Computed values

According to mBEEF, Ta3Nb4N7 (space group Amm2) has a density of states within about 0.4 eV of the Fermi level of 0.100 states/eV per atom.